As measured, InLi (Fd-3m) has a C44 of 26.66 GPa (single crystal, 293 K, ultrasonic). Within GGA-PBEsol, InLi in Fd-3m is found to have a C33 of 43.1 GPa, a C44 of 32.1 GPa and a C66 of 32.1 GPa.